## VMnPd6 in P4/mmm, at 10 GPa
AM05 results
N(E) within ~0.2 eV of EF: 0.629 states/eV per atom
spin polarization near the Fermi level: 37.05 %
max. atomic spin moment ms: 3.797 Bohr magnetons

## Hf3NiO in Cmcm
HSE06 results
N(E) within ~0.2 eV of EF: 0.442 states/eV per atom

## Al4N2AsSb in Pmm2
r2SCAN results
N(E) within ~0.2 eV of EF: 0.193 states/eV per atom

## Sn2Cd3Te5 in R-3m
r2SCAN results
N(E) within ~0.2 eV of EF: 0.190 states/eV per atom

## Al5AuMoTa in Pmm2, +1% biaxial strain in (100), no Poisson relaxation
TM results
N(E) within ~0.2 eV of EF: 0.300 states/eV per atom

## Ir8Ge in I4/mmm, ε_biax = +1% in the (110) plane
PBEsol results
N(E) within ~0.2 eV of EF: 1.164 states/eV per atom
strain energy Es: 3.148 meV per atom
average in-plane stress (tensile positive): 3.733 GPa

## CaLaAg2Pb2 in P-3m1, on the lattice of CaLaCu2Pb2
HISS results
N(E) within ~0.2 eV of EF: 0.314 states/eV per atom

## NaRuS3 in R-3
r2SCAN results
N(E) within ~0.2 eV of EF: 0.348 states/eV per atom